Simulation summary

| Crystal | Symmetry | Case | Functional | Result |
|---|---|---|---|---|
| Ge₄SSeTe₂ | Pm | pressure: 4.5 GPa | rev-vdW-DF2 | volume 22 Å³ per atom |
| MoWS4 | - | sheet | optB86b-vdW | ionization potential 6.0 eV |
| TlGaPAs | Pmm2 | +2% uniaxial strain along [001], other dimensions held | PET-MAD-S 1.6 (machine-learned potential) | lowest optical phonon at the zone centre (negative if imaginary) 52.96 cm⁻¹ |
| tin chromium oxide SnCrO₅ | Pm | - | RPBE | calculated smallest direct gap 1.148 eV |
| LaAgSTe | P2₁/c | - | MACE-MPA-0 (machine-learned potential) | bulk modulus 54 GPa |
| MoSiC2 | P-4m2 | - | PBE | density of states within about 0.2 eV of the Fermi level 0.697 states/eV per atom; mean Fermi velocity 3.728 10⁵ m/s |
| cadmium zinc sulfide Cd₆ZnS₇ | I4̄m2 | biaxially strained by -3% in the (110) plane | Stillinger-Weber (force field) | volume 23 Å³ per atom |
| Sc3Ti2N3O4 | Immm | - | SevenNet-l3i5 (machine-learned potential) | lowest optical phonon at the zone centre (negative if imaginary) -303.0 cm⁻¹ |
| erbium cobalt silicide Er₃Co₆Si₂ | Im3̄m | - | PBE | volume 15 Å³ per atom |
| Co₄GeSi₃ | Pmc2₁ | - | PBEsol | volume 12 Å³ per atom |
| iron cobalt boride FeCoB₂ | P2₁/m | - | PET-OMat-S (machine-learned potential) | energy of formation -0.4 eV per atom |
| calcium strontium titanium oxide CaSrTi₂O₆ | P4/mmm | - | PBEsol | volume 12 Å³ per atom |